First-principles data

CaAl2Se2S2 in Ama2; AFQMC on cohesion (against r2SCAN); cohesive energy correction ΔE_coh from AFQMC: 0.04 eV per atom
trigonal BaCa2As2 in P-3m1; AFQMC on cohesion (against r2SCAN+rVV10); cohesive energy correction ΔE_coh from AFQMC: -0.38 eV per atom
orthorhombic MgF2 in Pbcn; AFQMC on cohesion (against r2SCAN); cohesive energy correction ΔE_coh from AFQMC: -0.03 eV per atom
Al2S3 in R-3c; AFQMC on cohesion (against r2SCAN); cohesive energy correction ΔE_coh from AFQMC: 0.11 eV per atom